Calculated properties

When diffusion of the pair of substitutional S and a vacancy on Si sites along the Σ3 (112)[1-10] symmetric tilt grain boundary in fluorite CoSi2 is calculated with RPBE (remark: not checked against measurements), the defect segregation energy with respect to bulk CoSi₂ (negative = bound) is -0.86 eV. When diffusion of the interstitial O along the coincidence interface of Si-terminated CoSi2(111) with Ta-terminated WC-type TaN(0001) (commensurate 7:12 interface supercell, rotated 10.9°, TaN strained -2.2%/-2.2%) is calculated with PBEsol (remark: the same calculation in r2SCAN missed its lab check; an idealized interface), the defect segregation energy with respect to bulk CoSi₂ (negative = bound) is -1.64 eV. We ran PBEsol on diffusion of the interstitial H along the coincidence interface of Si-terminated CoSi2(111) with β-Si3N4(0001) (commensurate 4:1 interface supercell, rotated 0°, Si₃N₄ strained -1.2%/-1.2%) (remark: the same calculation in r2SCAN missed its lab check; an idealized interface; depends on the coverage, as the cell is narrow) and found that its defect segregation energy with respect to bulk CoSi₂ (negative = bound) is -1.41 eV.